DFT results

formula  space group  case  theory  result
V₂Sn  I4/mmm  under 9 GPa  DFT (LDA)  softest optical mode frequency at q = 0 (negative if unstable) 195.6 1/cm
KAg₃ZrSe₄  P-43m  uniaxial ε_[110] = +1.6%, ε⊥ = 0  hybrid DFT (HSE06)  softest optical mode frequency at q = 0 (negative if unstable) 39.59 1/cm
MgCd₂HgTe₄  Pm  under 2 GPa  DFT-PBEsol  softest optical mode frequency at q = 0 (negative if unstable) 16.27 1/cm
L12 TiPt3  Pm-3m  on the lattice of HfPt3  hybrid DFT (HSE06)  softest optical mode frequency at q = 0 (negative if unstable) 80.24 1/cm
MoFe₃Si₂  P4/mmm  -  DFT-PBEsol  softest optical mode frequency at q = 0 (negative if unstable) 143.8 1/cm
RbYS₂  P6₃/mmc  -  DFT-PBEsol  softest optical mode frequency at q = 0 (negative if unstable) 47.63 1/cm
In3AlSb4  Pm  -  MACE-MPA-0 (machine-learned potential)  softest optical mode frequency at q = 0 (negative if unstable) 33.80 1/cm
Ba2AuP  Fm-3m  -  DFT-PBEsol  softest optical mode frequency at q = 0 (negative if unstable) 63.61 1/cm; birefringence (ne − no) 0.000
Ba₂AlNbO₆  Fm-3m  -  MACE-MPA-0+D3(BJ) (machine-learned potential)  softest optical mode frequency at q = 0 (negative if unstable) 134.6 1/cm
Ca2ScS3  P-3m1  on the lattice of Ca2YS3  PET-OMat-S (machine-learned potential)  softest optical mode frequency at q = 0 (negative if unstable) 116.8 1/cm
ScGaN₂  P2/m  -1.2% isotropic strain within the (100) plane  DFT-PBEsol  softest optical mode frequency at q = 0 (negative if unstable) 110.8 1/cm
Ba₄PtPd  C2/m  -  DFT (r2SCAN)  softest optical mode frequency at q = 0 (negative if unstable) 37.49 1/cm